Calculated properties

hybrid DFT (HSE06) predicts that the complex formed by a Ga-on-In substitution and a C-on-O substitution in cubic In2O3 (charge +3, spin 1/2, on the In site with 6 O at a mean 2.19 Å, about C1 symmetry, nucleus: In with 5 O at 2.08 to 2.29 Å, 6.24 Å from the atom with the most spin) (remark: probably depends on the cell's size; the isotropic part lacks core polarization) has a smallest-magnitude principal value of the ¹¹⁵In hyperfine tensor of 249 MHz, an A(¹¹⁵In) principal value (second largest in magnitude) of 249 MHz and a largest-magnitude principal component of the indium-115 hyperfine interaction of 254 MHz.